DFT results

Calculations on Mg₄Rh₅Ge (P4/mmm, #123) with GGA-PBEsol yield a lowest zone-centre optic mode frequency (negative when imaginary) of 60.45 cm⁻¹.

Calculations on La₄GaSb (C2/c, #15) with MACE-MPA-0 (machine-learned potential) yield a lowest zone-centre optic mode frequency (negative when imaginary) of 38.36 cm⁻¹.